CaSnN2 (space group P4/nmm) | DFT (LDA) | strong optical absorption onset E_onset at 10 μm⁻¹ 2.306 eV | power reflection coefficient at 589 nm 25.73 % | refractive index at a wavelength of 589 nm 3.022 | extinction coefficient κ (λ = 589 nm) 0.317 | refractive index at a wavelength of 193 nm 2.298 | extinction coefficient κ (λ = 193 nm) 1.574
K2Ag (space group P6/mmm) | DFT-r2SCAN | near-Fermi-level density of states (DOS, window half-width ≈ 0.2 eV) 0.387 states/eV per atom | average electron speed at the Fermi level 6.756 10⁵ m/s